DFT results

intermetallic Ni$_{3}$Co (P6$_{3}$/mmc) / PBEsol+DMFT / largest long-lived d-shell local moment in the paramagnetic state 1.216 Bohr magnetons / largest instantaneous d-shell magnetic moment 1.727 Bohr magnetons / quasi-particle mass in units of the bare band mass 2.485
intermetallic VW (Pm-3m) / PBEsol+DMFT / largest long-lived d-shell local moment in the paramagnetic state 0.140 Bohr magnetons / largest instantaneous d-shell magnetic moment 1.779 Bohr magnetons / quasi-particle mass in units of the bare band mass 1.116
MnFe6Ni (Pmm2) / PBEsol+DMFT / largest long-lived d-shell local moment in the paramagnetic state 3.155 Bohr magnetons / largest instantaneous d-shell magnetic moment 3.418 Bohr magnetons
cobalt copper indium antimonide (Co$_{3}$CuInSb) (P3m1) / PBEsol+DMFT / largest long-lived d-shell local moment in the paramagnetic state 0.389 Bohr magnetons / largest instantaneous d-shell magnetic moment 1.391 Bohr magnetons / quasi-particle mass in units of the bare band mass 1.684
L12 GaFe$_{3}$, uniaxial strain ∥ [111]: -2.25% / PBEsol+DMFT / largest long-lived d-shell local moment in the paramagnetic state 1.611 Bohr magnetons / largest instantaneous d-shell magnetic moment 2.234 Bohr magnetons
yttrium ruthenium oxide (Y$_{2}$Ru$_{2}$O$_{7}$) (Fd-3m), uniaxial strain ∥ [001]: -1.5% / PBEsol+DMFT / largest long-lived d-shell local moment in the paramagnetic state 1.676 Bohr magnetons / largest instantaneous d-shell magnetic moment 2.076 Bohr magnetons
intermetallic MnFe$_{3}$Pd$_{3}$Ni (Pmm2) / PBEsol+DMFT / largest long-lived d-shell local moment in the paramagnetic state 3.790 Bohr magnetons / largest instantaneous d-shell magnetic moment 3.904 Bohr magnetons
V2Se3Te (P-6m2) / PBEsol+DMFT / largest long-lived d-shell local moment in the paramagnetic state 0.759 Bohr magnetons / largest instantaneous d-shell magnetic moment 2.003 Bohr magnetons / quasi-particle mass in units of the bare band mass 1.671
L10 PtNi, biaxial ε$_{∥}$ = -1.2%, (100) plane / PBEsol+DMFT / largest long-lived d-shell local moment in the paramagnetic state 0.295 Bohr magnetons / largest instantaneous d-shell magnetic moment 1.062 Bohr magnetons / quasi-particle mass in units of the bare band mass 1.578
copper beryllium selenide (CuBeSe$_{2}$) (I-42d), uniaxial strain ∥ [110]: +1% / PBEsol+DMFT / largest long-lived d-shell local moment in the paramagnetic state 0.036 Bohr magnetons / largest instantaneous d-shell magnetic moment 0.452 Bohr magnetons / quasi-particle mass in units of the bare band mass 1.018
ZnPdLa$_{2}$Sb$_{2}$O$_{2}$ (P-4m2) / PBEsol+DMFT / largest long-lived d-shell local moment in the paramagnetic state 0.019 Bohr magnetons / largest instantaneous d-shell magnetic moment 0.670 Bohr magnetons / quasi-particle mass in units of the bare band mass 1.013
intermetallic Ti$_{2}$Cu$_{3}$ (Cmcm), under +3% shear between [001] and [100] / PBEsol+DMFT / largest long-lived d-shell local moment in the paramagnetic state 0.425 Bohr magnetons / largest instantaneous d-shell magnetic moment 1.714 Bohr magnetons / quasi-particle mass in units of the bare band mass 1.395
Cu$_{2}$C$_{3}$S$_{3}$ (P-1), under an applied pressure of 6 GPa / PBEsol+DMFT / largest long-lived d-shell local moment in the paramagnetic state 0.025 Bohr magnetons / largest instantaneous d-shell magnetic moment 0.441 Bohr magnetons / quasi-particle mass in units of the bare band mass 1.005
niobium vanadium antimonide (NbV$_{2}$Sb) (Cmcm) / PBEsol+DMFT / largest long-lived d-shell local moment in the paramagnetic state 0.363 Bohr magnetons / largest instantaneous d-shell magnetic moment 1.935 Bohr magnetons / quasi-particle mass in units of the bare band mass 1.386
intermetallic FePt$_{3}$Ni$_{2}$ (P-1), ordered variant in P-1 / PBEsol+DMFT / largest long-lived d-shell local moment in the paramagnetic state 2.837 Bohr magnetons / largest instantaneous d-shell magnetic moment 2.991 Bohr magnetons
VW3Se8 (Pmm2), -1% biaxial strain in the (010) plane / PBEsol+DMFT / largest long-lived d-shell local moment in the paramagnetic state 0.379 Bohr magnetons / largest instantaneous d-shell magnetic moment 1.847 Bohr magnetons / quasi-particle mass in units of the bare band mass 1.254
ordered Fe$_{3}$Sn$_{0.5}$Si$_{0.5}$ (P4/mmm), uniaxial strain ∥ [110]: +3.6% / PBEsol+DMFT / largest long-lived d-shell local moment in the paramagnetic state 2.423 Bohr magnetons / largest instantaneous d-shell magnetic moment 2.654 Bohr magnetons
iron lead germanide (FePbGe) (P4$_{2}$/mcm) / PBEsol+DMFT / largest long-lived d-shell local moment in the paramagnetic state 1.880 Bohr magnetons / largest instantaneous d-shell magnetic moment 2.369 Bohr magnetons
FePtNi4 (Cmmm), +1.5% biaxial strain in the (100) plane / PBEsol+DMFT / largest long-lived d-shell local moment in the paramagnetic state 2.660 Bohr magnetons / largest instantaneous d-shell magnetic moment 2.852 Bohr magnetons
intermetallic VFeCoGa (F-43m), uniaxial strain ∥ [001]: +0.8% / PBEsol+DMFT / largest long-lived d-shell local moment in the paramagnetic state 0.544 Bohr magnetons / largest instantaneous d-shell magnetic moment 1.778 Bohr magnetons / quasi-particle mass in units of the bare band mass 1.765
intermetallic VAu (Pm-3m) / PBEsol+DMFT / largest long-lived d-shell local moment in the paramagnetic state 2.733 Bohr magnetons / largest instantaneous d-shell magnetic moment 3.083 Bohr magnetons
nickel telluride (Ni$_{5}$Te$_{8}$) (C2/m) / PBEsol+DMFT / largest long-lived d-shell local moment in the paramagnetic state 0.087 Bohr magnetons / largest instantaneous d-shell magnetic moment 1.000 Bohr magnetons / quasi-particle mass in units of the bare band mass 1.197
intermetallic Nb$_{6}$Cr$_{7}$ (R-3m) / PBEsol+DMFT / largest long-lived d-shell local moment in the paramagnetic state 0.325 Bohr magnetons / largest instantaneous d-shell magnetic moment 2.046 Bohr magnetons / quasi-particle mass in units of the bare band mass 1.256
intermetallic Zr$_{2}$CoRh (Cmmm) / PBEsol+DMFT / largest long-lived d-shell local moment in the paramagnetic state 0.374 Bohr magnetons / largest instantaneous d-shell magnetic moment 1.490 Bohr magnetons / quasi-particle mass in units of the bare band mass 1.304
intermetallic CrPt$_{4}$Au$_{3}$ (I4/mmm), cell parameters taken from CrPt$_{4}$Cu$_{3}$ / PBEsol+DMFT / largest long-lived d-shell local moment in the paramagnetic state 2.891 Bohr magnetons / largest instantaneous d-shell magnetic moment 3.258 Bohr magnetons
intermetallic Fe$_{3}$Pt$_{12}$Al (P4/mmm), biaxial ε$_{∥}$ = +2.25%, (001) plane / PBEsol+DMFT / largest long-lived d-shell local moment in the paramagnetic state 2.898 Bohr magnetons / largest instantaneous d-shell magnetic moment 3.035 Bohr magnetons
SrRhIrGe2 (I-4m2), +1% biaxial strain in the (110) plane / PBEsol+DMFT / largest long-lived d-shell local moment in the paramagnetic state 0.022 Bohr magnetons / largest instantaneous d-shell magnetic moment 1.155 Bohr magnetons / quasi-particle mass in units of the bare band mass 1.024
lutetium titanium tin nitride (Lu$_{3}$TiSn$_{2}$N$_{2}$) (P3m1) / PBEsol+DMFT / largest long-lived d-shell local moment in the paramagnetic state 0.204 Bohr magnetons / largest instantaneous d-shell magnetic moment 1.581 Bohr magnetons / quasi-particle mass in units of the bare band mass 1.125
nickel gold tin antimonide (Ni$_{3}$AuSn$_{2}$Sb) (Cm) / PBEsol+DMFT / largest long-lived d-shell local moment in the paramagnetic state 0.065 Bohr magnetons / largest instantaneous d-shell magnetic moment 0.968 Bohr magnetons / quasi-particle mass in units of the bare band mass 1.216
titanium chromium nitride (Ti$_{4}$CrN$_{4}$) (I4/m), biaxial ε$_{∥}$ = +2.4%, (001) plane / PBEsol+DMFT / largest long-lived d-shell local moment in the paramagnetic state 1.848 Bohr magnetons / largest instantaneous d-shell magnetic moment 2.619 Bohr magnetons / quasi-particle mass in units of the bare band mass 2.559
cobalt nickel tungsten phosphide (CoNiW$_{2}$P$_{4}$) (P-3m1), under an applied pressure of 1.5 GPa / PBEsol+DMFT / largest long-lived d-shell local moment in the paramagnetic state 0.083 Bohr magnetons / largest instantaneous d-shell magnetic moment 1.306 Bohr magnetons / quasi-particle mass in units of the bare band mass 1.115
quaternary Heusler CrFeCoGe (F-43m), -1.6% biaxial strain in the (001) plane / PBEsol+DMFT / largest long-lived d-shell local moment in the paramagnetic state 2.152 Bohr magnetons / largest instantaneous d-shell magnetic moment 2.753 Bohr magnetons